Pt2Ni2GeSi (Cm) was studied in GGA-PBEsol, where its mean bond length between the Ni site and its 10 nearest neighbours equals 2.604 Å.

Within GGA-PBEsol, NiSi4Zr (P2/c) is found to have a mean bond length between the Ni site and its 10 nearest neighbours of 2.654 Å.